## hydroxylated α-cristobalite SiO2(101) (single silanols, 4.9 OH/nm²), band of the bend of OH bonded to Si (mixed with the Si-O stretch of OH bonded to Si; the higher in wavenumber of 2 such; 2 modes per cell) at the reacting site after the step Hf-O-H* + HfCl4 → Hf-O-HfCl3* + HCl (earlier: HfCl4 binds at O-H and loses Cl as HCl, then H2O replaces the grafted group's Cl with OH, releasing HCl (three times)), in-plane cell area of 1.6 nm²
rev-vdW-DF2 results
remark: not checked against measurements; the product may have lower forms
IR intensity per cell with the field normal to the surface: 250 km/mol